bcc Mo(100) with one adsorbed Mo atom per cell (A = 159 Å² per surface cell) was studied in r2SCAN meta-GGA (remark: not checked against measurements; the bare face reconstructs in this cell), where its fraction of reflected electrons that keep their in-plane wavevector equals 0.63 and its fraction of electrons reflected into another band equals 0.42.

Within r2SCAN meta-GGA, Al-terminated CsCl-type NiAl(111) with 15.6 O atoms per nm², deposited at random and annealed (mean of 2 samples, 128 Å² surface cell) (remark: not checked against measurements) is found to have a fraction of reflected electrons that keep their in-plane wavevector of 0.34 and a fraction of electrons reflected into another band of 0.15.